{"compound": "FeGeLa2O6", "space_group": "P-1", "method": "r2SCAN+U shifted to the HSE06 gap", "static index of refraction (electronic only)": 2.10, "optical permittivity ε_opt": 4.42, "real part of the complex refractive index at 589 nm": 2.15, "Δn(λ → ∞)": 0.051, "optical birefringence at 589 nm": 0.053, "Abbe number Vd": 34}
{"compound": "H6Na2O6Pd", "space_group": "P-3", "method": "r2SCAN+rVV10 shifted to the HSE06 gap", "static index of refraction (electronic only)": 1.84, "optical permittivity ε_opt": 3.39, "real part of the complex refractive index at 589 nm": 1.89, "Δn(λ → ∞)": 0.048, "optical birefringence at 589 nm": 0.053, "Abbe number Vd": 21}
{"compound": "FO2Rb5", "space_group": "Cmcm", "method": "r2SCAN+rVV10 shifted to the HSE06 gap", "static index of refraction (electronic only)": 1.71, "optical permittivity ε_opt": 2.93, "real part of the complex refractive index at 589 nm": 1.85, "Δn(λ → ∞)": 0.059, "optical birefringence at 589 nm": 0.246, "E_onset (direct absorption, α = 1/μm) [eV]": 1.56}
{"compound": "C12H16N2O5", "space_group": "P-1", "method": "r2SCAN+rVV10 shifted to the HSE06 gap", "static index of refraction (electronic only)": 1.66, "optical permittivity ε_opt": 2.76, "real part of the complex refractive index at 589 nm": 1.68, "Δn(λ → ∞)": 0.273, "optical birefringence at 589 nm": 0.296, "Abbe number Vd": 37}
{"compound": "Ba2O8Rh3", "space_group": "C2/m", "method": "r2SCAN shifted to the HSE06 gap", "static index of refraction (electronic only)": 2.80, "optical permittivity ε_opt": 7.84, "real part of the complex refractive index at 589 nm": 2.69, "Δn(λ → ∞)": 0.778, "optical birefringence at 589 nm": 1.592, "E_onset (direct absorption, α = 1/μm) [eV]": 1.66}
{"compound": "Nb4Pt5Sn5", "space_group": "I-4", "method": "r2SCAN shifted to the HSE06 gap", "static index of refraction (electronic only)": 4.30, "optical permittivity ε_opt": 18.5, "real part of the complex refractive index at 589 nm": 6.11, "Δn(λ → ∞)": 0.005, "optical birefringence at 589 nm": 0.075, "E_onset (direct absorption, α = 1/μm) [eV]": 1.67}
{"compound": "Br6Cu5Li", "space_group": "P3m1", "method": "r2SCAN+rVV10 shifted to the HSE06 gap", "static index of refraction (electronic only)": 2.03, "optical permittivity ε_opt": 4.11, "real part of the complex refractive index at 589 nm": 2.09, "Δn(λ → ∞)": 0.026, "optical birefringence at 589 nm": 0.030, "E_onset (direct absorption, α = 1/μm) [eV]": 2.97}
{"compound": "NpO5Pu", "space_group": "C2/c", "method": "r2SCAN shifted to the HSE06 gap", "static index of refraction (electronic only)": 2.19, "optical permittivity ε_opt": 4.79, "real part of the complex refractive index at 589 nm": 2.36, "Δn(λ → ∞)": 0.197, "optical birefringence at 589 nm": 0.366, "E_onset (direct absorption, α = 1/μm) [eV]": 2.46}
{"compound": "Br5LaRa", "space_group": "C2/c", "method": "r2SCAN+rVV10 shifted to the HSE06 gap", "static index of refraction (electronic only)": 1.95, "optical permittivity ε_opt": 3.82, "real part of the complex refractive index at 589 nm": 2.00, "Δn(λ → ∞)": 0.043, "optical birefringence at 589 nm": 0.047, "Abbe number Vd": 29}
{"compound": "BaMnO6W", "space_group": "P312", "method": "r2SCAN+U shifted to the HSE06 gap", "static index of refraction (electronic only)": 2.09, "optical permittivity ε_opt": 4.38, "real part of the complex refractive index at 589 nm": 2.17, "Δn(λ → ∞)": 0.120, "optical birefringence at 589 nm": 0.145, "Abbe number Vd": 19}
{"compound": "As5Ba8H", "space_group": "I-4", "method": "r2SCAN+rVV10 shifted to the HSE06 gap", "static index of refraction (electronic only)": 2.85, "optical permittivity ε_opt": 8.13, "real part of the complex refractive index at 589 nm": 3.83, "Δn(λ → ∞)": 0.119, "optical birefringence at 589 nm": 0.642, "E_onset (direct absorption, α = 1/μm) [eV]": 1.85}
{"compound": "H7Na3Ru", "space_group": "P4_2/mnm", "method": "r2SCAN shifted to the HSE06 gap", "static index of refraction (electronic only)": 1.80, "optical permittivity ε_opt": 3.25, "real part of the complex refractive index at 589 nm": 1.85, "Δn(λ → ∞)": 0.015, "optical birefringence at 589 nm": 0.012, "Abbe number Vd": 28}
{"compound": "AgLiS4Tl2", "space_group": "I-4", "method": "r2SCAN+rVV10 shifted to the HSE06 gap", "static index of refraction (electronic only)": 2.70, "optical permittivity ε_opt": 7.28, "real part of the complex refractive index at 589 nm": 2.98, "Δn(λ → ∞)": 0.028, "optical birefringence at 589 nm": 0.035, "E_onset (direct absorption, α = 1/μm) [eV]": 1.30}
{"compound": "O3SnSr", "space_group": "C222_1", "method": "r2SCAN shifted to the HSE06 gap", "static index of refraction (electronic only)": 1.88, "optical permittivity ε_opt": 3.54, "real part of the complex refractive index at 589 nm": 1.91, "Δn(λ → ∞)": 0.033, "optical birefringence at 589 nm": 0.034, "Abbe number Vd": 37}
{"compound": "C22H12S2", "space_group": "P1", "method": "r2SCAN+rVV10 shifted to the HSE06 gap", "static index of refraction (electronic only)": 2.18, "optical permittivity ε_opt": 4.75, "real part of the complex refractive index at 589 nm": 2.40, "Δn(λ → ∞)": 0.956, "optical birefringence at 589 nm": 1.126, "E_onset (direct absorption, α = 1/μm) [eV]": 1.95}
{"compound": "C12H15NO4", "space_group": "P-1", "method": "r2SCAN+rVV10 shifted to the HSE06 gap", "static index of refraction (electronic only)": 1.79, "optical permittivity ε_opt": 3.21, "real part of the complex refractive index at 589 nm": 1.92, "Δn(λ → ∞)": 0.435, "optical birefringence at 589 nm": 0.688, "E_onset (direct absorption, α = 1/μm) [eV]": 2.58}
{"compound": "RbKAgSb", "space_group": "P21/m", "method": "r2SCAN+rVV10 shifted to the HSE06 gap", "static index of refraction (electronic only)": 2.61, "optical permittivity ε_opt": 6.83, "real part of the complex refractive index at 589 nm": 3.34, "Δn(λ → ∞)": 0.452, "optical birefringence at 589 nm": 0.836, "E_onset (direct absorption, α = 1/μm) [eV]": 2.18}
{"compound": "KNiO4Pa", "space_group": "Imma", "method": "r2SCAN+U shifted to the HSE06 gap", "static index of refraction (electronic only)": 1.92, "optical permittivity ε_opt": 3.67, "real part of the complex refractive index at 589 nm": 1.96, "Δn(λ → ∞)": 0.111, "optical birefringence at 589 nm": 0.119, "Abbe number Vd": 34}
{"compound": "BrHoO4W", "space_group": "P-1", "method": "r2SCAN shifted to the HSE06 gap", "static index of refraction (electronic only)": 1.96, "optical permittivity ε_opt": 3.83, "real part of the complex refractive index at 589 nm": 2.00, "Δn(λ → ∞)": 0.101, "optical birefringence at 589 nm": 0.110, "Abbe number Vd": 31}
{"compound": "La2O6S", "space_group": "I-42m", "method": "r2SCAN shifted to the HSE06 gap", "static index of refraction (electronic only)": 1.81, "optical permittivity ε_opt": 3.26, "real part of the complex refractive index at 589 nm": 1.83, "Δn(λ → ∞)": 0.038, "optical birefringence at 589 nm": 0.041, "Abbe number Vd": 53}
{"compound": "Nb2O6U", "space_group": "C2/m", "method": "r2SCAN+U shifted to the HSE06 gap", "static index of refraction (electronic only)": 2.56, "optical permittivity ε_opt": 6.57, "real part of the complex refractive index at 589 nm": 3.24, "Δn(λ → ∞)": 0.334, "optical birefringence at 589 nm": 1.012, "E_onset (direct absorption, α = 1/μm) [eV]": 1.87}
{"compound": "In2S4Sn", "space_group": "Cmcm", "method": "r2SCAN shifted to the HSE06 gap", "static index of refraction (electronic only)": 3.22, "optical permittivity ε_opt": 10.4, "real part of the complex refractive index at 589 nm": 3.88, "Δn(λ → ∞)": 0.037, "optical birefringence at 589 nm": 0.846, "E_onset (direct absorption, α = 1/μm) [eV]": 1.60}
{"compound": "K3NaO6Pu2", "space_group": "C2/c", "method": "r2SCAN shifted to the HSE06 gap", "static index of refraction (electronic only)": 1.90, "optical permittivity ε_opt": 3.62, "real part of the complex refractive index at 589 nm": 1.98, "Δn(λ → ∞)": 0.219, "optical birefringence at 589 nm": 0.314, "Abbe number Vd": 10}
{"compound": "C14H12N2O6", "space_group": "P2_1/c", "method": "r2SCAN+rVV10 shifted to the HSE06 gap", "static index of refraction (electronic only)": 1.85, "optical permittivity ε_opt": 3.42, "real part of the complex refractive index at 589 nm": 1.94, "Δn(λ → ∞)": 0.462, "optical birefringence at 589 nm": 0.616, "Abbe number Vd": 10}
{"compound": "Cl4RbTl3", "space_group": "Cmmm", "method": "r2SCAN shifted to the HSE06 gap + SOC", "static index of refraction (electronic only)": 1.97, "optical permittivity ε_opt": 3.88, "real part of the complex refractive index at 589 nm": 2.05, "Δn(λ → ∞)": 0.003, "optical birefringence at 589 nm": 0.003, "Abbe number Vd": 15}
{"compound": "BaHg2F6", "space_group": "P-31m", "method": "r2SCAN shifted to the HSE06 gap", "static index of refraction (electronic only)": 1.57, "optical permittivity ε_opt": 2.45, "real part of the complex refractive index at 589 nm": 1.58, "Δn(λ → ∞)": 0.032, "optical birefringence at 589 nm": 0.035, "Abbe number Vd": 45}
{"compound": "LiFeBr3", "space_group": "Ama2", "method": "r2SCAN+U+rVV10 shifted to the HSE06 gap", "static index of refraction (electronic only)": 1.93, "optical permittivity ε_opt": 3.74, "real part of the complex refractive index at 589 nm": 1.99, "Δn(λ → ∞)": 0.025, "optical birefringence at 589 nm": 0.028, "Abbe number Vd": 24}
{"compound": "F4FeSr", "space_group": "C2/c", "method": "r2SCAN+U shifted to the HSE06 gap", "static index of refraction (electronic only)": 1.50, "optical permittivity ε_opt": 2.24, "real part of the complex refractive index at 589 nm": 1.51, "Δn(λ → ∞)": 0.018, "optical birefringence at 589 nm": 0.019, "Abbe number Vd": 76}
{"compound": "Co2Ti3V(PO4)6", "space_group": "P1", "method": "r2SCAN+U shifted to the HSE06 gap", "static index of refraction (electronic only)": 1.96, "optical permittivity ε_opt": 3.84, "real part of the complex refractive index at 589 nm": 1.63, "Δn(λ → ∞)": 0.354, "optical birefringence at 589 nm": 0.966, "E_onset (direct absorption, α = 1/μm) [eV]": 1.48}
{"compound": "C4H12Cl2CuN20", "space_group": "P4nc", "method": "r2SCAN+rVV10 shifted to the HSE06 gap", "static index of refraction (electronic only)": 1.69, "optical permittivity ε_opt": 2.87, "real part of the complex refractive index at 589 nm": 1.71, "Δn(λ → ∞)": 0.056, "optical birefringence at 589 nm": 0.060, "Abbe number Vd": 52}
{"compound": "RbThTcN4", "space_group": "P21/m", "method": "r2SCAN shifted to the HSE06 gap", "static index of refraction (electronic only)": 2.34, "optical permittivity ε_opt": 5.48, "real part of the complex refractive index at 589 nm": 2.50, "Δn(λ → ∞)": 0.392, "optical birefringence at 589 nm": 0.517, "Abbe number Vd": 9.3}
{"compound": "SrSnVF6", "space_group": "P-31c", "method": "r2SCAN+U shifted to the HSE06 gap", "static index of refraction (electronic only)": 1.66, "optical permittivity ε_opt": 2.76, "real part of the complex refractive index at 589 nm": 1.71, "Δn(λ → ∞)": 0.013, "optical birefringence at 589 nm": 0.014, "E_onset (direct absorption, α = 1/μm) [eV]": 2.57}